DFT results

At the HSE06+D3 level, TlBi4In7S18 (Pm, monoclinic) shows a volume of 22.6 Å³ per atom.
At the DFT-r2SCAN level, Sr10O(AsO4)6 (P-6) shows a formation energy of -2.53 eV per atom.